DFT results

Crystal; Symmetry; Functional; Remark; Fraction of the Fermi surface area on open sheets [%]; Contribution of closed hole sheets to the total Fermi surface area [%]
Ni3Sn4; C2/m; r²SCAN; not checked against measurements; 90; 10